Simulation summary

| Compound | Symmetry | Case | Functional | Remark | Result |
|---|---|---|---|---|---|
| Mo3WTe8 | Pmm2 | +0.8% biaxial strain in the (010) plane | rev-vdW-DF2 | - | longest distance from Mo to its first shell of neighbours 2.739 Å; strain normal to the (010) plane -0.411 % |
| Nb2AsP | Imm2 | - | PBE | - | calculated band gap 0.00 eV |
| NbZr3C4 | R-3m | -0.5% biaxial strain in the (0001) plane | PBE | - | density of states within about 0.2 eV of the Fermi level 0.270 states/eV per atom; energy relative to the unstrained cell 1.082 meV/atom; mean in-plane stress, positive in tension -2.607 GPa |
| WSTe | P3m1 | on the lattice of HfSTe | HSE06 | - | calculated band gap 0.00 eV |
| Ca2NCl | R-3m | -3% uniaxial strain along [0001], other dimensions held | HSE06@PBE | - | calculated smallest direct gap 3.585 eV |
| PtCo3Ge2Si2 | Pm | at 3 GPa | r2SCAN | doubtful: the average over energy may be far from the value at the Fermi level itself, and can even change the other way | density of states within about 0.2 eV of the Fermi level 0.342 states/eV per atom |
| Tl2CoBa2O6 | Cm | - | PBE+U | - | lattice constant a 5.543 Å; lattice constant b 23.55 Å; lattice constant c 3.918 Å; β of the conventional cell 134.3 ° |
| MoWTa2P4 | Pmm2 | - | PET-OMAD-S (machine-learned potential) | - | volume 14.8 Å³ per atom |
| Hg2SeTe | P3m1 | - | PBEsol0 | doubtful: the k-mesh, or the interpolation on it, may be too coarse | calculated smallest direct gap 0.625 eV |
| TaVN2 | P-6 | +1.5% uniaxial strain along [0001] | SevenNet-0 (machine-learned potential) | - | volume 10.6 Å³ per atom |
| NiVAs2 | Pmn21 | - | MACE-MPA-0 (machine-learned potential) | - | bulk modulus 110 GPa |
| Pt6Ge2Si | P-6 | -1.6% biaxial strain in the (11-20) plane | AM05 | - | density of states within about 0.2 eV of the Fermi level 0.198 states/eV per atom |